With DFT-PBEsol, we obtain for monoclinic ordered MnP0.25Sb0.625As0.125 in Cm a lattice constant a of 11.48 Å, a lattice constant b of 6.943 Å, a lattice constant c of 8.460 Å, a density of 7.934 g/cm³, a mean distance to the nearest neighbour of 2.378 Å and a β of the conventional cell of 132.6 °.
Calculations on rhombohedral intermetallic Co3Pd2 in R-3m (spins ferromagnetic) with DFT-HSE06 (remark: doubtful: it includes the strain energy of another functional's geometry) yield an energy of formation of -0.07 eV/atom.
Calculations on BeAg2PbSe4 in I-4 with r2SCAN-L (remark: doubtful: it includes the strain energy of another functional's geometry) yield an energy of formation of -0.34 eV/atom.
Calculations on hexagonal Gd2O3 (+5.4% shear strain between [11-20] and [1-100]) with DFT-PBEsol yield a net moment of 2.80 μB/atom.
Calculations on triclinic UN2O4Br4 in P-1 with rVV10 yield a calculated smallest direct gap of 1.271 eV.
With DFT (LDA), we obtain for InAl4P2As3 in I-4m2 a shear modulus (Hill average) of 41.11 GPa, a Young's modulus (Hill average) of 104.6 GPa, an elastic constant C11 of 140.6 GPa, an elastic constant C12 of 32.40 GPa and an elastic constant C13 of 57.93 GPa.
Calculations on tetragonal Ba3GeS4 in P4/mmm with DFT-HSE06 yield a calculated smallest direct gap of 1.957 eV.
Calculations on tetragonal ZrTi2Si3 (zirconium titanium silicide) in I4/mmm with SevenNet-l3i5 (machine-learned potential) yield a bulk modulus of 117 GPa.
With AM05+SOC, we obtain for fcc Ta a density of states within about 0.2 eV of the Fermi level of 1.345 states/eV per atom and a mean Fermi velocity of 5.101 10⁵ m/s.
With DFT-PBEsol, we obtain for hexagonal Sb3S3O in P63/m a volume of 23.4 Å³/atom.
Calculations on orthorhombic intermetallic Ta3Pd in Cmmm (at 12 GPa) with DFT-PBEsol yield a volume of 15.9 Å³/atom.
With DFT-r2SCAN, we obtain for tetragonal intermetallic HfCo2Ga in P4/mmm a density of states within about 0.4 eV of the Fermi level of 0.692 states/eV per atom.